Formula & Space group & System & Theory & Electron affinity (EA) [eV] \\
\hline
(100) BaAu$_2$(SO$_4$)$_4$ surface & C2/m & top layer 2 O, then S$_2$O$_2$, from the bulk band edges & HSE06 & 6.30 \\
Sr2NiWO6 & I4/m & (001) surface, ending in Sr2O2 over NiWO4, from the bulk band edges & HSE06 & 0.65 \\
(11$\bar{1}$) monoclinic InPO$_4$·2H$_2$O surface & - & top layer half a layer of H, then H (out of O$_2$H), 2 O (out of O$_2$H), half a layer of H and 3 O, from the bulk band edges & HSE06 & 2.79 \\
(102) Ag$_2$GaAlSe$_4$ surface & I$\bar{4}$ & top layer Se, then Ag$_2$GaAlSe$_2$, from the bulk band edges & r2SCAN+rVV10 & 4.55 \\
(20$\bar{1}$) ordered SiTe$_{0.5}$Se$_{1.5}$ surface & Cm & top layer Se, then Se and 2 Si, from the bulk band edges & r2SCAN+rVV10 & 4.28 \\
alpha-trizinc bis(orthophosphate) & - & (001) facet, top layer ZnO, then O, from the bulk band edges & r²SCAN & 4.22 \\
(100) MgCuAs surface & P4/nmm & top layer MgCuAs, then MgCuAs, from the bulk band edges & HSE06 & 3.97 \\
CaAlF5 & P21/c & (011) surface, ending in F over 2 F and Al, from the bulk band edges & r²SCAN & 0.86 \\